| compound | space group | expt. | theory | result |
|---|---|---|---|---|
| ThGe2O6 | P-31m | - | r2SCAN meta-GGA | density 7.32 g/cm3; cohesive energy (E_coh) 6.02 eV per atom |
| ScNi2Si2 | I4/mmm | - | r2SCAN meta-GGA | density 5.29 g/cm3; decomposition energy ΔEd (compound minus competing phases) -36 meV atom⁻¹; cohesive energy (E_coh) 5.33 eV per atom; DOS at EF 0.68 per eV per atom |
| KNaO | P4/nmm | - | r2SCAN+rVV10 | density 2.72 g/cm3; decomposition energy ΔEd (compound minus competing phases) -5 meV atom⁻¹; cohesive energy (E_coh) 2.94 eV per atom |
| NaCaAcCl6 | P3 | - | r2SCAN meta-GGA | density 3.76 g/cm3; decomposition energy ΔEd (compound minus competing phases) 20 meV atom⁻¹; cohesive energy (E_coh) 4.24 eV per atom |
| CaMgSi | P63/mmc | - | r2SCAN meta-GGA | density 2.24 g/cm3; decomposition energy ΔEd (compound minus competing phases) 94 meV atom⁻¹; cohesive energy (E_coh) 3.24 eV per atom; DOS at EF 0.10 per eV per atom |
| Li2PdF6 | P-31m | Li2PdF6 (Na2SnF6 type, P42/mnm): density 4 g/cm³ (pycnometry) | r2SCAN meta-GGA | density 4.24 g/cm3; decomposition energy ΔEd (compound minus competing phases) 18 meV atom⁻¹; cohesive energy (E_coh) 3.67 eV per atom |
| Tb2Mo4Al3C3 | C2/m | - | r2SCAN meta-GGA | density 7.51 g/cm3; decomposition energy ΔEd (compound minus competing phases) -45 meV atom⁻¹; DOS at EF 0.51 per eV per atom |
| TlAl4As3S2 | P-4m2 | - | r2SCAN+rVV10 | density 4.35 g/cm3; cohesive energy (E_coh) 3.99 eV per atom |
| LaPdBi | F-43m | - | r2SCAN+rVV10 | density 9.23 g/cm3; decomposition energy ΔEd (compound minus competing phases) -83 meV atom⁻¹; cohesive energy (E_coh) 4.83 eV per atom |
| CdClF | P4/nmm | - | r2SCAN+rVV10 | density 5.62 g/cm3; cohesive energy (E_coh) 3.10 eV per atom |
| AuO2 | P42/mnm | - | r2SCAN meta-GGA | density 10.73 g/cm3; decomposition energy ΔEd (compound minus competing phases) 231 meV atom⁻¹; cohesive energy (E_coh) 2.93 eV per atom; DOS at EF 0.28 per eV per atom |
| MgRhSb | F-43m | - | r2SCAN meta-GGA | density 6.93 g/cm3; decomposition energy ΔEd (compound minus competing phases) 31 meV atom⁻¹; cohesive energy (E_coh) 3.81 eV per atom; DOS at EF 0.56 per eV per atom |
| TaIrPd2 | R-3m | - | r2SCAN meta-GGA | density 16.13 g/cm3; decomposition energy ΔEd (compound minus competing phases) 61 meV atom⁻¹; cohesive energy (E_coh) 6.33 eV per atom; DOS at EF 0.31 per eV per atom |
| LaIr2SiAs | P4/nmm | - | r2SCAN meta-GGA | density 11.50 g/cm3; cohesive energy (E_coh) 6.11 eV per atom; DOS at EF 0.434 per eV per atom |
| AgNiNb2Se6 | R3m | - | r2SCAN+rVV10 | density 6.75 g/cm3; decomposition energy ΔEd (compound minus competing phases) 44 meV atom⁻¹; cohesive energy (E_coh) 4.47 eV per atom; DOS at EF 0.28 per eV per atom |
| Li2Ca3Rh7 | R-3m | - | r2SCAN meta-GGA | density 6.97 g/cm3; decomposition energy ΔEd (compound minus competing phases) 45 meV atom⁻¹; cohesive energy (E_coh) 4.28 eV per atom; DOS at EF 0.65 per eV per atom |
| Zr2AlSb3 | P-4m2 | - | r2SCAN+rVV10 | density 7.08 g/cm3; decomposition energy ΔEd (compound minus competing phases) -18 meV atom⁻¹; cohesive energy (E_coh) 4.69 eV per atom; DOS at EF 0.33 per eV per atom |
| Mg2PoTe | P3m1 | - | r2SCAN meta-GGA | density 4.53 g/cm3; decomposition energy ΔEd (compound minus competing phases) 3 meV atom⁻¹; cohesive energy (E_coh) 2.88 eV per atom |
| Sr3Ca5Hf4O16 | C2 | - | r2SCAN meta-GGA | density 5.52 g/cm3; decomposition energy ΔEd (compound minus competing phases) 67 meV atom⁻¹; cohesive energy (E_coh) 6.56 eV per atom |
| BiTh2N2 | I4/mmm | density 10.3 g/cm³ ((Na0.25Bi0.75)2O2Cl type, X-ray density) | DFT (PBE) | density 9.89 g/cm3; decomposition energy ΔEd (compound minus competing phases) -228 meV atom⁻¹; cohesive energy (E_coh) 6.63 eV per atom; DOS at EF 0.16 per eV per atom |
| Hf2SnSb3 | P-4m2 | - | r2SCAN+rVV10 | density 9.89 g/cm3; decomposition energy ΔEd (compound minus competing phases) 24 meV atom⁻¹; cohesive energy (E_coh) 4.65 eV per atom; DOS at EF 0.30 per eV per atom |
| cubic CsSnCl3 | - | CsSnCl3 (monoclinic, P21/c): density 3.45 g/cm³ (single crystal, directly measured density) | r2SCAN+rVV10 | density 3.53 g/cm3; decomposition energy ΔEd (compound minus competing phases) 27 meV atom⁻¹; cohesive energy (E_coh) 3.33 eV per atom |
| Ni4CdB4 | Immm | - | r2SCAN meta-GGA | density 7.77 g/cm3; cohesive energy (E_coh) 5.13 eV per atom; DOS at EF 0.271 per eV per atom |
| LiGdO2 | Pnma | - | r2SCAN meta-GGA | density 6.30 g/cm3; decomposition energy ΔEd (compound minus competing phases) -1 meV atom⁻¹; cohesive energy (E_coh) 5.89 eV per atom |